Simulation summary

r2SCAN meta-GGA predicts that an In atom (neighbours O at 2.13, 2.14, 2.18, 2.23, 2.24 and 2.26 Å; nearest metal Ga at 3.04 Å; 4.94 Å from the defect) at an O vacancy (charge +1; the missing O was bonded to 2 In and 1 Ga; nearest metals Ga at 1.8 Å, In at 2.4 Å, In at 3.0 Å, Zn at 3.1 Å and In at 3.4 Å) in low-density a-InGaZnO4 (ρ = 5.53 g/cm³) (remark: not checked against measurements; a learned potential made the glass; it may ionize in a larger cell; this method's Ga and In couplings were 30 to 70% too small in two measured radicals; the isotropic part lacks core polarization; this form is never the stable one in HSE06) has an A_iso(¹¹⁵In) of 141 MHz, a smallest-magnitude eigenvalue of the In-115 hyperfine matrix of 137 MHz, a ¹¹⁵In hyperfine coupling tensor principal component (intermediate in magnitude) of 138 MHz and a principal value of A(¹¹⁵In) with the largest magnitude of 147 MHz.